With r2SCAN+rVV10, we obtain for the (10-1) surface plane of triclinic Nb2S9 (space group P-1, no. 2) (outermost layer S, subsurface S, S, S, S, S and 2 S) a surface energy of 0.17 J m⁻².
Calculations on the (11-20) surface plane of hexagonal europium(III) perchlorate (Eu(ClO4)3) (space group P63/m, no. 176) (outermost layer O, subsurface 2 O, a half-occupied layer of Cl2O2, 2 O, Cl, 2 O and Cl) with r2SCAN meta-GGA yield a surface energy of 0.13 J m⁻².
Calculations on the (103) surface plane of tetragonal Ba7Bi3O2 (space group I4/mmm, no. 139) (outermost layer a half-occupied layer of Bi, subsurface Ba) with r2SCAN+rVV10 yield a surface energy of 0.57 J m⁻².
Calculations on the (100) surface plane of orthorhombic La6BO6N3 (space group Cmcm, no. 63) (outermost layer La6BO6N3, subsurface La6BO6N3) with r2SCAN meta-GGA yield a surface energy of 1.38 J m⁻².
Calculations on the (100) surface plane of tetragonal CrVAsO6 (space group P42nm, no. 102) (outermost layer 3 O, subsurface CrVAs) with r2SCAN+U yield a surface energy of 1.20 J m⁻².
With r2SCAN meta-GGA, we obtain for the (001) surface plane of tetragonal Ca4Ir (space group I41/amd, no. 141) (outermost layer 2 Ca, subsurface Ir) a surface energy of 0.54 J m⁻².
With r2SCAN meta-GGA, we obtain for the (10-10) surface plane of hexagonal ScAgGe (space group P-62m, no. 189) (outermost layer a half-occupied layer of ScAgGe, subsurface Ag) a surface energy of 1.47 J m⁻².
Calculations on the (010) surface plane of CrB-type YCo (space group Cmcm, no. 63) (outermost layer Y, subsurface Co) with r2SCAN meta-GGA yield a surface energy of 0.79 J m⁻².
With r2SCAN meta-GGA, we obtain for the (10-10) surface plane of hexagonal Nb3VSe6 (space group P6322, no. 182) (outermost layer a half-occupied layer of Nb2Se4, subsurface Nb2VSe4) a surface energy of 1.34 J m⁻².
Calculations on the (001) surface plane of monoclinic BaSnS2 (space group P21/c, no. 14) (outermost layer S, subsurface Sn) with r2SCAN+rVV10 yield a surface energy of 0.51 J m⁻².
Calculations on the (111) surface of RbOs2O6 (space group Fd-3m) (ending in half a plane of Os over Rb) with r2SCAN meta-GGA yield a surface energy of 0.83 J m⁻².
With r2SCAN+U, we obtain for the (100) surface of Rb2CoF4 (space group I4/mmm) (ending in Rb2CoF4 over Rb2CoF4) a surface energy of 0.43 J m⁻².
With r2SCAN meta-GGA, we obtain for the (10-2) surface plane of monoclinic CuNbTe2 (space group P21/m, no. 11) (outermost layer Te (out of CuTe), subsurface Cu (out of CuTe) and Nb) a surface energy of 0.41 J m⁻².
With r2SCAN meta-GGA, we obtain for the (100) surface plane of CF-type monocalcium aluminate (outermost layer Ca, subsurface O) a surface energy of 1.74 J m⁻².
Calculations on the (0001) surface of C40 NbSi2 (space group P6222) (ending in NbSi2 over NbSi2) with r2SCAN meta-GGA yield a surface energy of 2.39 J m⁻².
With r2SCAN meta-GGA, we obtain for the (120) surface plane of orthorhombic KGeON (space group Pca21, no. 29) (outermost layer K (out of KGe), subsurface O, N, Ge (out of KGe) and K) a surface energy of 0.73 J m⁻².
With r2SCAN+rVV10, we obtain for the (01-13) surface plane of trigonal magnesium bromide (MgBr2) (space group P-3m1, no. 164) (outermost layer Br, subsurface Mg) a surface energy of 0.24 J m⁻².
Calculations on the (100) surface plane of orthorhombic Rb5GeP3 (space group Pnma, no. 62) (outermost layer Rb, subsurface Rb) with r2SCAN+rVV10 (remark: The ionisation energy lies outside the usual range, so it may be wrong) yield a surface energy of 0.35 J m⁻².
Calculations on the (100) surface plane of orthorhombic Cd2GeP4 (space group Pnma, no. 62) (outermost layer Cd2GeP2, subsurface 2 P) with r2SCAN meta-GGA yield a surface energy of 0.61 J m⁻².
Calculations on the (0001) surface plane of rhombohedral ordered Hf0.75Ti0.25N (space group R-3m, no. 166) (outermost layer a half-occupied layer of Ti, subsurface N) with r2SCAN meta-GGA yield a surface energy of 2.78 J m⁻².
Calculations on the (010) surface of BiMg2VO6 (space group Cmcm) (ending in 2 O over V) with r2SCAN meta-GGA yield a surface energy of 1.17 J m⁻².
Calculations on the (101) surface of HoCuS2 (space group Pnma) (ending in S over Cu) with r2SCAN meta-GGA yield a surface energy of 0.55 J m⁻².
Calculations on the (11-20) surface plane of hexagonal La3AlVS7 (space group P63, no. 173) (outermost layer La, subsurface LaS2) with r2SCAN meta-GGA yield a surface energy of 0.81 J m⁻².
With r2SCAN meta-GGA, we obtain for the (001) surface plane of orthorhombic BaAu2GeS4 (space group C2221, no. 20) (outermost layer a half-occupied layer of Ba, subsurface S) a surface energy of 0.39 J m⁻².
With r2SCAN meta-GGA, we obtain for the (011) surface plane of orthorhombic-I zirconium dioxide (outermost layer Zr, subsurface 2 O) a surface energy of 1.47 J m⁻². Experimentally, ZrO2 (phase not stated) has a mean surface energy of 0.6 J/m².
Calculations on the (100) surface plane of triclinic calcium pyrovanadate (Ca2V2O7) (space group P-1, no. 2) (outermost layer O, subsurface O and O) with r2SCAN meta-GGA yield a surface energy of 0.55 J m⁻².
Calculations on the (0001) surface of La9Al3O2 (space group P-3m1) (ending in La3Al over O) with r2SCAN meta-GGA yield a surface energy of 0.90 J m⁻².
Calculations on the (0001) surface plane of hexagonal HgP2 (space group P63/mmc, no. 194) (outermost layer a half-occupied layer of Hg, subsurface P) with r2SCAN+rVV10 yield a surface energy of 0.45 J m⁻².
With r2SCAN meta-GGA, we obtain for the (10-2) surface plane of monoclinic CuNb3O8 (space group P21/c, no. 14) (outermost layer O, subsurface CuO) a surface energy of 0.91 J m⁻².
Calculations on the (100) surface plane of gallium antimonide (GaSb) (outermost layer a half-occupied layer of Ga, subsurface Sb) with r2SCAN+rVV10 yield a surface energy of 0.88 J m⁻².
With r2SCAN meta-GGA, we obtain for the (001) surface plane of orthorhombic ruthenium monosilicide (RuSi) (space group Immm, no. 71) (outermost layer Ru, subsurface 2 Si) a surface energy of 2.75 J m⁻².
Calculations on the (100) surface plane of tetragonal STO (SrTiO3) (space group P4mm, no. 99) (outermost layer a half-occupied layer of TiO2, subsurface SrO) with r2SCAN meta-GGA yield a surface energy of 1.37 J m⁻².